Computed values

| Compound | System | Theory | Remark | Result |
|---|---|---|---|---|
| (010) β-Ga2O3 hydroxylated to 5.8 bridging and 5.8 terminal OH/nm² | Zn atom (in HOZn; bonded to O, and to 3 O of the surface) of the adsorbed product of the step O-ZnEt* + H2O → O-Zn(OH)* + C2H6 (earlier: ZnEt2 binds at O-H and loses Et as C2H6), θ = 0.73 nm⁻² | HSE06 ΔSCF on r2SCAN+rVV10 geometries | its lab check passed, but had no case like this; its calibration, in a metal, may not carry over; the product may have lower forms | Zn 2p3/2 core ionization energy (relative to the vacuum level of the surface with no adsorbate, calibrated using one experimental peak) 1027.38 eV |
| amorphous Al2O3 with 7.2 OH groups/nm² | surface O atom (bonded to 3 Al, and to Hf of the adsorbate; 1.9 Å below the adsorbate-free surface's top heavy atom) beside intact adsorbed Hf(OiPr)4, θ = 0.45 nm⁻² | HSE06 ΔSCF on r2SCAN+rVV10 geometries | its lab check passed, but had no case like this; one small patch, and a learned potential made the glass; the surface is metastable, as it has a lower form | O 1s core ionization energy (relative to the vacuum level of the surface with no adsorbate, calibrated using one experimental peak) 535.73 eV; O 1s core-level shift with respect to the substrate line -0.26 eV |
| bixbyite Y2O3 | Zr_Y–V_O center, charge -1, on the Y site with 6 O at 2.25 to 2.33 Å, atom: Zr with 5 O at 2.09 to 2.39 Å, part of the defect | r2SCAN ΔSCF | such values missed their lab check, which had only other elements; the ground state's spin is unsure; less sure, as charge may have moved towards the hole | ΔE_B(Zr 3d) relative to Zr_Y (q = +1) -2.50 eV; Zr 3d XPS shift due to final-state effects (referenced to zirconium substituting for yttrium in the +1 charge state) -0.98 eV |
| Al(CH3)ClI* dissociating to Al(CH3)Cl* + I* on Al/Cu-terminated θ-CuAl2(101) | - | rev-vdW-DF2 | - | Al-I bond length in the transition state (breaking bond) 3.85 Å; transition-state imaginary-mode wavenumber with immobile slab atoms, sign dropped 22 cm^-1; net atomic Bader charges summed over the adsorbate in the transition state -0.27 e; zero-point energy correction to the forward activation energy -0.01 eV |